First-principles data

TlBiS2 [R-3m] | r²SCAN+rVV10 and r²SCAN | Froehlich coupling parameter of the electron polaron: 0.638 | e⁻ polaron binding energy: 17 meV | conduction-band polaron mass: 0.20 m₀ | Frohlich coupling strength for holes: 0.692 | E_b (hole polaron): 19 meV | hole polaron effective mass: 0.24 m₀
Ba2Sr2As2O [I4/mmm] | HSE06 with spin–orbit coupling | thermoelectric power of the undoped crystal at 600 K with density-of-states scattering: -388 μV/K | thermoelectric power of the undoped crystal at 900 K with density-of-states scattering: -357 μV/K